First-principles data

r2SCAN+rVV10 run on MnSbS2Cl (space group Pnma, No. 62) finished: magnitude of the Mn spin magnetic moment with spin-orbit coupling = 4.31 μB